{"formula": "m-HfO2", "case": "In atom occupying a Hf lattice site, N↑ − N↓ equivalent to 1 μB at q = 0 and 0 μB at q = -1", "xc": "HSE06", "remark": "the same atoms are lower as another defect; from an extrapolated curve; such values missed their lab check", "ΔE_rel at q = 0, initial geometry q = -1 [eV]": 1.13, "Huang–Rhys factor on the q = 0 potential energy surface, starting from the q = -1 structure": 34}